Calculated properties

Calculations on the (332) surface of Zr4NiCu in I422 (no spin) with r2SCAN yield an E_surf of 1.84 J/m^2.
With r2SCAN+rVV10, we obtain for Ti4CrBi2(210) surface in I4/mcm an E_surf of 1.49 J/m^2.
Calculations on the (111) surface of Ca2InTaO6 in P21/c with r2SCAN yield an E_surf of 1.38 J/m^2.
Calculations on RhZn6(010) surface in C2/c with r2SCAN+rVV10 yield an E_surf of 1.30 J/m^2.
With r2SCAN, we obtain for Cs2GeTe4(101) surface in Pnma an E_surf of 0.15 J/m^2.
Calculations on HfSb(100) surface in P2_13 with r2SCAN yield an E_surf of 1.10 J/m^2.
Calculations on the (110) surface of PdSbAs in P213 with r2SCAN yield an E_surf of 0.95 J/m^2.
With r2SCAN+rVV10, we obtain for Rb2Cd2Si2O7(10-11) surface in P-31m an E_surf of 0.86 J/m^2.
With r2SCAN, we obtain for SrCeO3(121) surface in Pnma an E_surf of 0.93 J/m^2.
With r2SCAN+rVV10, we obtain for SiTe2(110) surface in I-42d an E_surf of 0.54 J/m^2.
With r2SCAN, we obtain for Ca3Mg5Si8O24(010) surface in P1 an E_surf of 1.08 J/m^2.
Calculations on TiMnSn4(0001) surface in P6_222 with r2SCAN yield an E_surf of 0.74 J/m^2.
Calculations on the (10-14) surface of SrMg(CO3)2 in R-3 with r2SCAN yield an E_surf of 0.50 J/m^2.
With r2SCAN, we obtain for Cs2OsO5(101) surface in Fmm2 an E_surf of 0.14 J/m^2.
Calculations on the (001) surface of MgPd5Te in P4/mmm with PBEsol yield an E_surf of 1.17 J/m^2.
Calculations on the (010) surface plane of lepidocrocite (FeO2H) in Cmcm with r2SCAN+U yield an E_surf of 0.15 J/m^2. Experiment gives FeO2H (lepidocrocite (γ), Cmcm) a mean surface energy of 0.62 J/m² (surface enthalpy, unhydrated surface).